| Formula | Symmetry | Case | Theory | Surface energy [J/m2] |
|---|---|---|---|---|
| BeZn₃S₄ | I-42m, tetragonal | (100)-oriented surface, 10.5 Å thick film | DFT (r2SCAN) | 1.46 |